DFT results

polar Pca2₁ HfO₂ with cation-site fractions of 12.5% Gd and 12.5% Nb, stress-free, one quasi-random Hf24Gd4Nb4O64 cell, single domain, axis 1 the long one and 3 along the polarization as counted from fluorite by HSE06 (remark: not checked against measurements) => e33 -2.02 C/m², e31 -3.23 C/m², e32 -2.08 C/m², e15 -0.53 C/m², e24 0.64 C/m²
vacancy-compensated Al-doped Pca2₁ HfO₂, Al on 6.25% of cation sites and vacancies on 1.56% of O sites, (111) film at +1% biaxial strain, one quasi-random Hf30Al2O63 cell, uniform polarization reversal with the polar and spacer layers swapping roles by LDA (remark: not checked against measurements) => ferroelectric switching barrier 87.5 meV per formula unit, energy difference between the reversed and initial states at fixed dopant positions 28.3 meV per formula unit, c-axis spontaneous polarization, half the polarization change on switching 46.5 μC/cm²